DFT results

| Formula | Case | Functional | Remark | Mean strain-clamped static permittivity, electronic plus ionic | Smallest principal component of the clamped static dielectric tensor | Middle eigenvalue of the static dielectric tensor at fixed strain | Largest principal static dielectric constant at fixed strain |
|---|---|---|---|---|---|---|---|
| t-phase HfO2 (P42/nmc) with 6.25% In (cation-site basis) and 1.56% compensating O vacancies (O-site basis) | fully relaxed, single Hf30In2O63 SQS | DFT (PBEsol) | the same calculation in r2SCAN+rVV10 missed its lab check; the tetragonal cell is distorted, and is tetragonal only on average | 31.2 | 20.2 | 35.4 | 38.1 |
| t-phase ZrO2 (P42/nmc) with 6.25% Pr (cation-site basis) and 1.56% compensating O vacancies (O-site basis) | fully relaxed, single Zr30Pr2O63 SQS | r2SCAN+rVV10 | this method missed its lab check | 49.0 | 20.7 | 59.4 | 67.0 |